Calculated properties

tetragonal SrTiO3, Al_Ti-H_i associate, charge 0, C1 but nearly Cs symmetry, atom: the defect's H, with 1 O, 1 Ti and 2 Sr as neighbours
functional: DFT-r2SCAN
remark: the perfect host has unstable modes in r2SCAN
on-site force constant along the stiffest axis (all other atoms fixed): 45.1 eV/Å²
on-site force constant along the intermediate principal axis (all other atoms fixed): 3.44 eV/Å²
smallest eigenvalue of the on-site force-constant matrix with all other atoms held fixed: 2.29 eV/Å²
decrease in harmonic zero-point energy on replacing hydrogen with deuterium: 92 meV

low-density amorphous InGaZnO4 (4.75 g/cm³), Zn atom (neighbours O at 1.92 and 1.94 Å; H at 1.53 Å; nearest metal Zn at 2.87 Å; 1.53 Å from the defect) at an O vacancy with one H 3.0 Å away (charge -1; as H on metal; the missing O was bonded to 2 In and 1 Zn; the metals nearest to the vacant site are In at 1.4 Å, In at 2.4 Å, Zn at 2.6 Å, Ga at 3.1 Å and In at 3.7 Å)
functional: DFT-r2SCAN
remark: not checked against measurements; a learned potential made the glass; metals trap two of the electrons, and in HSE06 such forms are almost never as stable as charge +1; without the cell's charged background, about 0.2 eV higher per unit of positive charge; with the core hole its sign may differ
initial-state Zn 1s core-level binding energy shift relative to the Zn average in the defect-free film: -0.18 eV
initial-state contribution to the Zn 1s binding energy shift, referenced to the same atom with no defect present: -0.25 eV

hydroxylated wurtzite ZnO(0001), with 5.6 bridging OH per nm², surface Zn atom (bonded to 3 O, and to N of the adsorbate; 1.2 Å below the adsorbate-free surface's top heavy atom; one of 2 alike) beside the adsorbed product of the step O-H* + Sn(tBu)(NMe2)3 → O-Sn(tBu)(NMe2)2* + HNMe2, coverage 0.92 per nm²
functional: r2SCAN+rVV10
remark: the slab has an unscreened polarization field; the product may have lower forms
d_min(Zn–O): 1.97 Å
largest bonded Zn–O distance: 1.99 Å
zinc–nitrogen bond distance to the adsorbate: 2.07 Å

Pd3 Ta4 Te16 in C2/m, r2SCAN-relaxed structure, b < c < a
functional: r2SCAN + Boltzmann transport with a constant mean free path
remark: this method missed its lab check; without dispersion, so weakly bound layers or chains may lie too far apart; the mean Hall coefficient's sign depends on the scattering that is assumed; may not be converged; so anisotropic that a polycrystal's value can lie far from the mean
ordinary RH at 295 K (low-field limit, directional average, negative if electron-like): 4.78 ×10⁻¹⁰ m³/C

β-Ga2O3 in C2/m, S_O-Li_i associate, charge +1, on the O site with 3 Ga at 1.84 to 1.94 Å, atom: Ga with 3 O at 1.82 to 1.85 Å and 1 S at 2.17 Å, 2.2 Å from the defect
functional: HSE06 ΔSCF on r2SCAN geometries
remark: such values missed their lab check, which had only other elements
Ga 2p BE shift referenced to the same crystallographic site in the pristine host: 0.36 eV
Ga 2p binding energy minus its site-averaged value in the defect-free lattice: 0.41 eV

amorphous In-Ga-Zn oxide (In:Ga:Zn = 3:2:1), In atom (bonded to 6 O at 2.12 to 2.25 Å), defect-free, quenched sample 4
functional: r2SCAN with semicore states
remark: such values missed their lab check, which had only other elements; a learned potential made the glass
¹¹⁵In NQCC (C_Q): -133 MHz

reaction TiCpCl2* → TiCpCl* + Cl* on Si-terminated TiSi(210) (axes b < c < a)
functional: optB88-vdW//rev-vdW-DF2
remark: this method puts whole depositions too far uphill
reaction energy E_rxn, non-interacting separate adsorbates: 0.28 eV

interstitial H in the +1 charge state bonded to N at a (21-30) 180° domain wall in wurtzite-phase AlN, IDB*, kink density 1 per 2.5 cells, wall displacement via kink migration, charge +1, wall coverage one defect per 123 Å²
functional: r2SCAN on r2SCAN+rVV10 geometries
remark: not checked against measurements; a lower path may be missing; uncorrected for its images' field, which can attract the wall
energy barrier for the domain wall to step through the defect in the easier direction: 0.993 eV
harder-direction activation barrier for a domain-wall step across the defect: 0.994 eV
Ea for domain-wall motion past the defect (overall, easy direction): 2.045 eV
overall barrier to wall passage through the defect, higher-barrier direction: 2.111 eV

α-cristobalite SiO2(101) with 4.9 single silanols per nm², band of the bend of OH bonded to Si (2 modes per cell) at the reacting site after the step Hf-O-H* + GaMe3 → Hf-O-GaMe2* + CH4 (earlier: HfCl4 binds at O-H and loses Cl as HCl, then H2O replaces the grafted group's Cl with OH, releasing HCl (three times)), 1.6 nm² cell
functional: r2SCAN+rVV10
remark: the product may have lower forms
fraction of the band's vibrational character from the assigned motion: 56 %

baddeleyite (ZrO2), Cl_O-Sc_Zr associate, charge +1, spin 1/2, on the O site with 3 Zr at a mean 2.09 Å, about C1 symmetry, nucleus: Zr with 6 O at 2.03 to 2.28 Å and 1 Cl at 2.54 Å, 4.92 Å from the atom with the most spin
functional: PBEsol on HSE06 geometries
remark: this charge is never the stable one; the isotropic part is numerically unsure by about 3 MHz; the isotropic part lacks core polarization
⁹¹Zr isotropic hyperfine coupling constant: -6.48 MHz

B1 MgO, N_O-V_Mg associate, charge +1, spin 1, about Cs symmetry, nucleus: Mg with 5 O at 1.94 to 2.16 Å and 1 N at 2.17 Å, 2.17 Å from the atom with the most spin
functional: PBEsol on HSE06 geometries
remark: the isotropic part lacks core polarization
isotropic part of the ²⁵Mg hyperfine tensor: 0.20 MHz
b(²⁵Mg) = (A∥ − a)/2: -0.48 MHz

α-Al2O3, Tc_Al, charge +1, spin 3/2, about C3 symmetry, nucleus: Al with 6 O at 1.84 to 1.99 Å, 3.56 Å from the atom with the most spin, mean of 3 alike
functional: DD-PBE0 on HSE06 geometries
remark: the isotropic part lacks core polarization
isotropic component of the aluminum-27 hyperfine interaction: 3.12 MHz
²⁷Al anisotropic hyperfine constant b (A∥ = a + 2b): 0.69 MHz

gas-phase dissociative ionization e⁻ + Hnacnac → CH3NC(CH3)CHCCH3 + NHMe⁺ (rearranged) + 2 e⁻, parent molecule: N,N'-dimethyl-2,4-pentanediimine (enamine)
functional: CCSD(T)//ωB97X-D3(BJ)
thermodynamic energy threshold E_thr at 0 K: 10.34 eV

non-crystalline In-Zn oxide of metal composition In:Zn = 5:1, In atom (bonded to 5 O; 3.67 Å from the defect) at an O vacancy (charge +2; the missing O was bonded to 1 In and 2 Zn; nearest metals Zn at 2.0 Å, Zn at 2.1 Å, In at 2.3 Å, Zn at 3.2 Å and In at 3.6 Å)
functional: HSE06 on r2SCAN geometries
remark: such values missed their lab check, which had only other elements; a learned potential made the glass
¹¹⁵In NQCC (C_Q): 389 MHz

Si2H6(ads) → SiH3SiH2(ads) + H(ads) on Si-terminated CoSi2(111), CO-precovered at 3.6 nm⁻², 1.12 nm² surface supercell
functional: rev-vdW-DF2
remark: this method missed its lab check on clean surfaces' barriers; an adsorbed state may be short-lived
reverse reaction barrier with respect to separately adsorbed products: 1.10 eV

H2O2 adsorbed on Rh(111) precovered with 1.3 hfac per nm², 1.57 nm² cell, hfac: hexafluoroacetylacetonate
functional: optB88-vdW//rev-vdW-DF2
remark: the same calculation in rev-vdW-DF2 missed its lab check on clean surfaces; an adsorbed state may be short-lived
surface binding energy of the adsorbate, Eb (negative if bound): -1.09 eV